Simulation summary

r2SCAN gives Ta5Mn3 (P4/mmm) (+1.5% uniaxial strain along [001]) a mean atomic volume of 15.3 Å³ per atom.
PET-OMAD-S (machine-learned potential) predicts that PbGe4 (R-3m) (remark: without LO-TO splitting) has a highest optical phonon frequency at Γ of 282 cm⁻¹.